At the r²SCAN+rVV10 level, the (110) surface of rutile (P42/mnm) TiO2 (with water at a chemical potential of -1.5 eV from a free molecule's energy at 0 K, lowest termination found) (remark: not checked against measurements) shows a surface energy of 0.89 J/m² and a water coverage of 0 H2O per nm².
At the PBEsol + Boltzmann transport with a constant mean free path level, Au2Ga (space group Cmc21) (r2SCAN structure, axes a < c < b) (remark: the same calculation in r2SCAN missed its lab check) shows a single-band carrier concentration at 295 K from the absolute value of the mean RH of 1.72 ×10²² cm⁻³ and a Hall mobility at 295 K divided by the mean free path in nm of 1.47 cm2/V·s.
At the optB88-vdW//rev-vdW-DF2 level, the reaction SiFI2* → SiFI* + I* on Si-terminated hexagonal MoSi2(10-11) (remark: not checked against measurements; an adsorbate has partly split; the surface itself rearranges) shows a surface reaction energy ΔE, each adsorbate in its own cell of -0.77 eV.
According to transition-state theory on r²SCAN+rVV10 (no better than guessing on published processes), the initial uptake of bis(ethylcyclopentadienyl)ruthenium with no inhibitor on OH-terminated Cu2O(100) (5.6 bridging groups per nm², a model for native Cu oxide) relative to methyl-terminated amorphous SiO2 (2.8 Si-CH3 and 1.4 OH per nm², a model for SiOCH) (precursor pressure of 10 Pa) (remark: this method missed its lab check on sticking probabilities; first steps on ideal surfaces, not a film's selectivity; one patch of a glass that a learned potential made; the slab may have a lower form; this approach missed its lab check on selectivity; uptake on SiOCH may be too high; uptake on oxidised Cu may be too high) has a lg of the uptake rate on surface-oxidised Cu relative to that on SiOCH, at 250 °C of 9.8 and a lg of the uptake rate on surface-oxidised Cu relative to that on SiOCH, at 350 °C of 7.6.